Q: What does PBEsol ΔSCF on r²SCAN+rVV10 geometries give for a surface C atom (bonded to 3 H, and to N of the adsorbate; 1.1 Å above the adsorbate-free surface's top heavy atom) beside reacted NF3 (split into CH3F2N (with CH3 from the slab, with no bond to the surface) and F (on Si)) on α-cristobalite SiO$_{2}$(101) with a surface Si–CH$_{3}$ density of 4.9 nm⁻² (adsorbate coverage of 0.61 per nm²) (remark: its lab check passed, but had no case like this; other products may be lower)?
A: The C 1s XPS peak position on a binding-energy scale zeroed at the adsorbate-free surface's vacuum level and calibrated with one measured line is 291.19 eV.